SrHfO3 (R-3), neutral Li interstitial, 30-atom cell | PBEsol (remark: doubtful: the k-mesh, or the interpolation on it, may be too coarse) | net spin moment of the cell 0.125 μB | largest spin moment on one atom 0.007 μB
tetragonal Ag₆GeSO₈ (I4₁/amd), W on the Ag site (5-fold site), 1/12 substitution | r²SCAN+D3(BJ)-ATM (remark: doubtful: the moment doesn't fit the electron count, so bands are partly filled on this k-mesh) | net spin moment of the cell 1.148 μB | largest spin moment on one atom 0.394 μB
rhombohedral Rb₄CaBr₆ (R3̄c), neutral Ca monovacancy, supercell size: 44 atoms | PBEsol | net spin moment of the cell 2 μB | largest spin moment on one atom 0.144 μB
tetragonal strontium lutetium oxide (I4₁/amd), N on the O site, 1/16 substitution | r²SCAN | net spin moment of the cell 1 μB | largest spin moment on one atom 0.551 μB